Computed values

According to r²SCAN, a Zn atom (bonded to 4 O; 3.18 Å from the defect) at interstitial H (charge +1; as a hydroxyl; nearest metals In at 2.5 Å, Ga at 2.5 Å, Zn at 2.5 Å, In at 2.5 Å and In at 3.0 Å) in amorphous InGaZnO4 (remark: not checked against measurements; a learned potential made the glass; without the cell's charged background, about 0.2 eV higher per unit of positive charge; with the core hole its sign may differ) has a Zn 1s XPS binding energy shift (initial-state approximation) referenced to the mean of all Zn sites in the defect-free film of 0.16 eV and an initial-state chemical shift of the Zn 1s XPS binding energy from the same atom's defect-free value of 0.12 eV. At the rev-vdW-DF2 level, the hydrogen-transfer step H2O2* + Me-amd* → OOH* + HMe-amd* over Rh(111) (HMe-amd: N,N'-dimethylacetamidine, Me-amd: N,N'-dimethylacetamidinate) (remark: not checked against measurements; a bond is so stretched that an adsorbate may be little more than its pieces) shows a ΔE of reaction with adsorbates at infinite separation of -0.21 eV. According to harmonic transition-state theory on RPBE//rev-vdW-DF2, the reaction cyclo[CH2CH2CH2CH2CH2CH2]* → cyclo[CH2CH2CH2CH2CH2CH]* + H* on Ir(211) has a log10 of the site-normalized backward rate constant in s⁻¹ at unit coverages, 300 °C of 5.0 and a log10 of the fraction of gas-phase collisions with the surface that lead to reaction at 300 °C of -7.6. According to r2SCAN+rVV10, the etch step HCl(g) → Cl (on 1 Zr) + H (on 1 O) (HCl splitting its H-Cl bond, starting over Zr and O) on fluorinated monoclinic ZrO2(-111), with 18.0 F per nm² (1.33 nm² cell) (remark: the saddle covers only a later part of the step; the surface is metastable, as it has a lower form) has a scissile Cl–H bond length in the transition structure of 1.59 angstrom and a transition-state imaginary frequency ν‡ (lower limit) of 531 cm⁻¹. At the r²SCAN level, an I(i) center in W (space group Im-3m) (most stable site, I next to 9 W, host W displaced off the lattice sites) shows a shortest iodine-tungsten distance of 2.33 angstrom and an I–vacancy distance (vacancy on the nearest ideal W site) of 1.19 angstrom. According to r²SCAN, a Si dangling bond backed by three Si atoms near the interface of SiO2 on Si0.75Ge0.25(001) under strain to Si (0.8 Å into the Si0.75Ge0.25 from interface 2, total charge -1, reaction: Si-H + H in a bond of the channel → bare Si + H2) (remark: one path at one site in one model; the bonds that change differ from those named; the products have a lower arrangement; the same calculation in HSE06 missed its lab check) has a reverse reaction barrier of 0.43 eV. At the r2SCAN+rVV10 level, TiCl4 adsorbed on a full inhibitor layer of bis(dimethylamino)dimethylsilane (bound by SiMe2(NMe2)2 + H* → SiC4H12N* + C2H7N; 2.0 per nm²) on amorphous TiO2 surface bearing 4.1 OH groups per nm² (1.46 nm² cell) (remark: one patch of a glass that a learned potential made) shows a minimum interatomic distance between Cl of the adsorbed molecule and Ti of the substrate surface of 3.61 angstrom, a vertical distance of the precursor's Ti above the undisturbed layer's highest heavy atom of -0.3 angstrom and an adsorbate net charge from Bader analysis of 0.00 e. At the transition-state theory on r2SCAN+rVV10 level, bis(cyclopentadienyl)dimethylhafnium adsorbed on a full inhibitor layer of butanethiol (bound by BuSH + OH* → C4H9S* + H2O; 3.3 per nm²) on amorphous HfO2 with 6.7 OH per nm² (1.19 nm² cell, gas at 10 Pa) (remark: not checked against measurements; one patch of a glass that a learned potential made; with estimated vibrations) shows a log10(θ) at adsorption-desorption equilibrium for the intact molecule, 250 °C, reactions ignored of -7.9. According to HSE, an interstitial atom of Se sitting inside the free-standing GaSe monolayer (remark: not checked against measurements) has a neutral-state formation energy with the Se chemical potential set to elemental solid Se of 0.60 eV, a neutral-state formation energy at the Ga-rich chemical potential limit of 2.02 eV and a neutral-state formation energy at the Se-rich chemical potential limit of 0.60 eV. According to PBEsol on r2SCAN+rVV10 geometries, Al-doped rutile TiO2 with 2 Al replacing Ti and 1 O vacancy per 8 formula units (lowest arrangement found, (100) film at 0% biaxial strain, space group Cm, the ideal rutile cell's axes) (remark: not checked against measurements) has an average Born effective charge of Al along the a axis of 3.45 e, an avg. Al Born effective charge (BEC, bb component) of 3.45 e, a mean Born effective charge Z*_cc of Al of 3.51 e, an average Born effective charge of Ti along the a axis of 5.19 e, an avg. Ti Born effective charge (BEC, bb component) of 5.19 e and a mean Born effective charge Z*_cc of Ti of 6.38 e. At the r2SCAN-D4//ωB97X-D3(BJ) level, the gas-phase ion-pair formation e⁻ + GeMe2F → GeMeF⁺ + CH3⁻ + e⁻ (remark: not checked against measurements) shows a minimum energy thermochemically required for the reaction at 0 K of 10.65 eV. According to HSE, the H(i)–V(Al) center in corundum (Al2O3) (charge -1, spin 1/2, about C1 symmetry, nucleus: Al with 6 O at 1.85 to 1.97 Å, 3.99 Å from the atom with the most spin) (remark: the isotropic part lacks core polarization) has an isotropic ²⁷Al HFCC of 4.13 MHz and a ²⁷Al anisotropic hyperfine constant b (A∥ = a + 2b) of 1.93 MHz.